Calculated properties

Q: What does DFT (r2SCAN) give for a Ga atom (bonded to 4 O; 2.51 Å from the defect) at interstitial H (charge -1; as a hydroxyl; nearest metals Ga at 2.5 Å, Ga at 2.5 Å, Ga at 2.7 Å, Ga at 2.9 Å and Ga at 3.1 Å) in non-crystalline Ga2O3 (remark: such values missed their lab check; a learned potential made the glass; metals trap two of the electrons)?
A: The ⁷¹Ga quadrupole coupling constant (C_Q) is 20.2 MHz and the EFG tensor asymmetry is 0.69.

Task: estimate the PBE0-D3(BJ)//ωB97X-D3(BJ) result for the reactant complex of the gas-phase ligand exchange SiH3N(CH3)2 + In(CH3)3 → SiH2(CH3)(N(CH3)2) + InH(CH3)2 (in the singlet electronic state) (remark: not checked against measurements).
Answer: H − H(separated reactants) at 298 K -55.7 kJ/mol